Computed values

| formula | symmetry | case | method | DOS within ~0.4 eV of EF [states/eV per atom] |
|---|---|---|---|---|
| Sc2Ti2BiSb | I4mm | tin on the antimony site (Sn_Sb), 1 of 5 replaced | HSE06 | 0.861 |
| beta-Pt2Si | - | germanium on the silicon site (Ge_Si) (site 1 of 2), with 16.7% germanium | LDA | 0.230 |
| Y5Sb3 | P63/mcm | neutral yttrium vacancy defect (v_Y) (8-fold site), calculated in a cell of 32 atoms | SOGGA11 | 0.765 |
| Sr4Ru2CoNiSi4 | I-42m | - | WC | 0.584 |